{"formula": "BaZrO3", "sg": "Cmmm", "case": "neutral Ba-on-Zr antisite, under +0.8% of biaxial strain in the (110) plane, 30-atom cell, from the pure elements", "xc": "DFT (PBEsol)", "remark": "doubtful: it includes the strain energy of another functional's geometry", "formation energy E_f [eV]": 8.4}
{"formula": "ordered Sc0.8Al0.2N", "sg": "C2/m, monoclinic", "case": "neutral N self-interstitial, 30-site supercell, all Δμ = 0 relative to the elemental phases", "xc": "r2SCAN+rVV10", "remark": "doubtful: it includes the strain energy of another functional's geometry", "formation energy E_f [eV]": 3.4}
{"formula": "GaSe", "case": "neutral Se-on-Ga antisite in a sheet, gallium-rich, 64 atoms/cell", "xc": "DFT-LDA", "remark": "doubtful: it includes the strain energy of another functional's geometry", "formation energy E_f [eV]": 3.7}
{"formula": "MgSn3O4", "sg": "Pmm2, orthorhombic", "case": "neutral Sn vacancy (site 1 of 2), 32-site supercell, all Δμ = 0 relative to the elemental phases", "xc": "SevenNet-l3i5+D3(BJ) (machine-learned potential)", "formation energy E_f [eV]": 2.4}
{"formula": "HfTi3N4", "sg": "Pmmm", "case": "neutral N vacancy (site 2 of 3), 32-atom cell, from the pure elements", "xc": "PET-MAD-S 1.6 (machine-learned potential)", "formation energy E_f [eV]": 2.9}
{"formula": "ordered Ge0.5Si2.5N4", "sg": "Pm, monoclinic", "case": "neutral Ge-on-Si antisite (site 4 of 5), 28-site supercell, all Δμ = 0 relative to the elemental phases", "xc": "DFT (r2SCAN)", "formation energy E_f [eV]": 2.7}
{"formula": "K4ZnP2", "sg": "R-3m", "case": "neutral Zn vacancy, under +1% of biaxial strain in the (0001) plane, 28-atom cell, from the pure elements", "xc": "DFT (PBE)", "remark": "doubtful: it includes the strain energy of another functional's geometry", "formation energy E_f [eV]": 1.9}
{"formula": "Pt3Pd2Ni3Si4", "sg": "Pm, monoclinic", "case": "neutral Pd vacancy (12-fold site), 24-site supercell, all Δμ = 0 relative to the elemental phases", "xc": "DFT (r2SCAN)", "remark": "doubtful: it includes the strain energy of another functional's geometry", "formation energy E_f [eV]": 1.7}
{"formula": "Ag3O4", "sg": "P21/c", "case": "neutral O vacancy (site 1 of 2), 28-atom cell, Ag-rich", "xc": "PET-MAD-S 1.6 (machine-learned potential)", "formation energy E_f [eV]": 0.8}
{"formula": "GeSi2O6", "sg": "C2, monoclinic", "case": "neutral Si vacancy, 36-site supercell, all Δμ = 0 relative to the elemental phases", "xc": "DFT (PBE)", "remark": "doubtful: it includes the strain energy of another functional's geometry", "formation energy E_f [eV]": 15.5}
{"formula": "GaAl6P7", "sg": "Cm, monoclinic", "case": "neutral P vacancy (site 6 of 7), 42-site supercell, all Δμ = 0 relative to the elemental phases", "xc": "DFT (PBEsol)", "formation energy E_f [eV]": 4.0}
{"formula": "Pt10HgPbSi2", "sg": "Pmmm, orthorhombic", "case": "neutral Pb-on-Pt antisite (site 3 of 4), 28-site supercell, all Δμ = 0 relative to the elemental phases", "xc": "DFT (PBEsol)", "formation energy E_f [eV]": 0.6}